antipolar o-HfO2 (Pbca) with 6.25% Y cation substitution compensated by 1.56% vacancies on the O sublattice, clamped to the polar phase's (111) plane at 0% biaxial strain, in its own lowest orientation, one quasi-random Hf30Y2O63 cell by r2SCAN+rVV10 (remark: not checked against measurements) => shortest edge of the pseudocubic cell 5.039 Å, middle edge of the pseudocubic cell 5.070 Å, longest edge of the pseudocubic cell 5.227 Å
aluminum and yttrium co-doped monoclinic HfO2 (P21/c) on 3.12% and 3.12% of cation sites respectively, with 1.56% of O sites vacant for charge compensation, stress-free, one quasi-random Hf30AlYO63 cell by r2SCAN+rVV10 (remark: not checked against measurements) => shortest edge of the pseudocubic cell 5.103 Å, middle edge of the pseudocubic cell 5.176 Å, longest edge of the pseudocubic cell 5.252 Å
polar orthorhombic (Pca21) ZrO2 with Er on 6.25% of the cation sites and compensating vacancies on 1.56% of the O sites, clamped to the polar phase's (111) plane at +2% biaxial strain, in its own lowest orientation, one quasi-random Zr30Er2O63 cell by LDA (remark: not checked against measurements) => shortest edge of the pseudocubic cell 5.071 Å, middle edge of the pseudocubic cell 5.091 Å, longest edge of the pseudocubic cell 5.253 Å
ZrO2 in the antipolar Pbca structure, dual-substituted on the cation sublattice with 6.25% Mg and 6.25% Mo, stress-free, one quasi-random Zr28Mg2Mo2O64 cell by PBEsol (remark: not checked against measurements) => shortest edge of the pseudocubic cell 5.001 Å, middle edge of the pseudocubic cell 5.060 Å, longest edge of the pseudocubic cell 5.225 Å
tetragonal (P42/nmc) ZrO2 co-doped with 9.38 at.% La and 9.38 at.% V (cation basis), stress-free, one quasi-random Zr26La3V3O64 cell by PBEsol (remark: not checked against measurements; the tetragonal cell is distorted, and is tetragonal only on average) => shortest edge of the pseudocubic cell 5.123 Å, middle edge of the pseudocubic cell 5.154 Å, longest edge of the pseudocubic cell 5.208 Å
antipolar orthorhombic (Pbca) Hf0.5Zr0.5O2 with Si on 3.12% of cation sites and uncompensated O vacancies on 3.12% of O sites, stress-free, one quasi-random Zr16Hf15SiO62 cell by PBEsol (remark: not checked against measurements; an electronic state is unsure) => shortest edge of the pseudocubic cell 5.002 Å, middle edge of the pseudocubic cell 5.028 Å, longest edge of the pseudocubic cell 5.237 Å
antipolar o-ZrO2 (Pbca) with 6.25% Lu cation substitution compensated by 1.56% vacancies on the O sublattice, clamped to the polar phase's (111) plane at 0% biaxial strain, in its own lowest orientation, one quasi-random Zr30Lu2O63 cell by LDA (remark: not checked against measurements) => shortest edge of the pseudocubic cell 5.002 Å, middle edge of the pseudocubic cell 5.059 Å, longest edge of the pseudocubic cell 5.212 Å
antipolar o-ZrO2 (Pbca) with 6.25% La cation substitution compensated by 1.56% vacancies on the O sublattice, clamped to the polar phase's (001) plane at 0% biaxial strain, in its own lowest orientation, one quasi-random Zr30La2O63 cell by LDA (remark: not checked against measurements) => shortest edge of the pseudocubic cell 5.041 Å, middle edge of the pseudocubic cell 5.063 Å, longest edge of the pseudocubic cell 5.239 Å